DFT results

According to HSE06 on r2SCAN geometries, an O atom (bonded to 1 In and 2 Ga at 1.89 to 2.04 Å) in amorphous mixed oxide of indium, gallium and zinc in the atomic proportions 1:4:1 (melt-quench model no. 3, without defects) (remark: such values missed their lab check; a learned potential made the glass) has a quadrupole coupling C_Q of ¹⁷O of 6.40 MHz.
According to HSE06 on r2SCAN geometries, an O atom (bonded to 2 Ga and 1 Zn at 1.83 to 2.01 Å) in a-GaZnO (Ga:Zn = 5:1) (melt-quench model no. 8, without defects) (remark: such values missed their lab check; a learned potential made the glass) has a quadrupole coupling C_Q of ¹⁷O of 3.09 MHz.
At the r2SCAN meta-GGA level, an O atom (bonded to 3 In; 2.95 Å from the defect) at an O vacancy (charge +2; the missing O was bonded to 2 In and 1 Ga; nearest metals Ga at 2.1 Å, In at 2.3 Å, In at 2.4 Å, In at 3.4 Å and In at 3.6 Å) in amorphous In-Ga oxide (In:Ga = 2:1) (remark: such values missed their lab check; a learned potential made the glass) shows a quadrupole coupling C_Q of ¹⁷O of 5.97 MHz and a field-gradient asymmetry η of 0.41.
At the HSE06 on r2SCAN geometries level, an O atom (neighbours Ga at 1.84 Å (which has 3 O), In at 2.09 Å (5 O), Zn at 2.16 Å (4 O), In at 2.39 Å (7 O); 2.54 Å from the defect) at an O vacancy holding one H (charge -1; as H on metal; the missing O was bonded to 1 In, 1 Ga and 1 Zn; nearest metals Ga at 1.7 Å, In at 2.2 Å, Zn at 2.4 Å, Zn at 3.1 Å and Zn at 3.2 Å) in amorphous mixed oxide of indium, gallium and zinc in the atomic proportions 1:1:2 (remark: such values missed their lab check; a learned potential made the glass; it may ionize in a larger cell; metals trap two of the electrons, and in HSE06 such forms are almost never as stable as charge +1; the sign means little, as η is near 1) shows a quadrupole coupling C_Q of ¹⁷O of -3.56 MHz and a field-gradient asymmetry η of 0.82.
At the r2SCAN meta-GGA level, an O atom (bonded to 1 Ga and 3 Zn; 3.75 Å from the defect) at an O vacancy (charge +2; the missing O was bonded to 2 Ga and 1 Zn; nearest metals Ga at 2.0 Å, Ga at 2.4 Å, Zn at 2.9 Å, Ga at 3.0 Å and Zn at 3.7 Å) in amorphous Ga-Zn oxide (Ga:Zn = 2:1) (remark: such values missed their lab check; a learned potential made the glass; includes a lasting rearrangement of the glass) shows a quadrupole coupling C_Q of ¹⁷O of 2.81 MHz and a field-gradient asymmetry η of 0.14.
According to HSE06 on r2SCAN geometries, an O atom (bonded to 4 Zn; 2.63 Å from the defect) at interstitial H (charge -1; as a hydroxyl; nearest metals Zn at 2.2 Å, In at 2.5 Å, Zn at 2.5 Å, Zn at 2.6 Å and Zn at 2.7 Å) in a-InZnO (In:Zn = 1:2) (remark: such values missed their lab check; a learned potential made the glass; it may ionize in a larger cell; metals trap two of the electrons, and in HSE06 such forms are almost never as stable as charge +1; includes a lasting rearrangement of the glass) has a quadrupole coupling C_Q of ¹⁷O of -3.02 MHz.
According to r2SCAN meta-GGA, an O atom (neighbours Ga at 1.84 Å (which has 4 O), Ga at 1.88 Å (4 O), In at 2.26 Å (6 O); 3.8 Å from the defect) at an O vacancy holding one H (charge +1; as H on metal; the missing O was bonded to 3 Ga; nearest metals Ga at 1.5 Å, Ga at 1.9 Å, Ga at 3.4 Å, Ga at 3.6 Å and Ga at 3.6 Å) in a-InGaO (In:Ga = 1:5) (remark: such values missed their lab check; a learned potential made the glass; includes a lasting rearrangement of the glass; the sign means little, as η is near 1) has a quadrupole coupling C_Q of ¹⁷O of 3.98 MHz and a field-gradient asymmetry η of 0.98.
At the HSE06 on r2SCAN geometries level, an O atom (bonded to 1 In, 1 Ga and 1 Zn at 1.85 to 2.21 Å) in amorphous In-Ga-Zn oxide (In:Ga:Zn = 1:2:1) (defect-free, quenched sample 7) (remark: such values missed their lab check; a learned potential made the glass) shows a quadrupole coupling C_Q of ¹⁷O of 5.38 MHz.
According to LAK on r2SCAN geometries, an O atom (bonded to 4 Zn; 2.56 Å from the defect) at an O vacancy holding two H (charge +2; as one H on metal and a hydroxyl; the missing O was bonded to 2 In and 2 Zn; nearest metals Zn at 2.2 Å, In at 2.2 Å, Zn at 2.3 Å, In at 2.6 Å and In at 2.9 Å) in a-InZnO (In:Zn = 2:1) (remark: such values missed their lab check; a learned potential made the glass; includes a lasting rearrangement of the glass) has a quadrupole coupling C_Q of ¹⁷O of -0.63 MHz.
At the r2SCAN meta-GGA level, an O atom (bonded to 1 Ga and 3 Zn; 3.98 Å from the defect) at an O vacancy holding one H (charge +1; as H on metal; the missing O was bonded to 1 In, 1 Ga and 1 Zn; nearest metals Zn at 1.9 Å, In at 2.2 Å, In at 3.0 Å, Zn at 3.1 Å and Zn at 3.1 Å) in amorphous In-Ga-Zn oxide (In:Ga:Zn = 2:1:3) (remark: such values missed their lab check; a learned potential made the glass; includes a lasting rearrangement of the glass) shows a quadrupole coupling C_Q of ¹⁷O of -2.89 MHz and a field-gradient asymmetry η of 0.28.
According to HSE06 on r2SCAN geometries, an O atom (bonded to 3 Ga; 2.57 Å from the defect) at interstitial H (charge -1; as a hydroxyl; nearest metals Ga at 2.5 Å, Ga at 2.6 Å, Ga at 2.9 Å, Ga at 3.2 Å and Ga at 3.2 Å) in amorphous Ga2O3 (remark: such values missed their lab check; a learned potential made the glass; it may ionize in a larger cell; metals trap two of the electrons) has a quadrupole coupling C_Q of ¹⁷O of 5.67 MHz.
At the r2SCAN meta-GGA level, an O atom (bonded to 3 In; to 3 In and 1 Zn without the defect; 3.74 Å from the defect) at an O vacancy (charge +2; the missing O was bonded to 1 In and 2 Zn; nearest metals In at 2.2 Å, Zn at 2.3 Å, Zn at 2.5 Å, In at 3.2 Å and In at 3.7 Å) in a-InZnO (In:Zn = 5:1) (remark: such values missed their lab check; a learned potential made the glass) shows a quadrupole coupling C_Q of ¹⁷O of 5.46 MHz and a field-gradient asymmetry η of 0.08.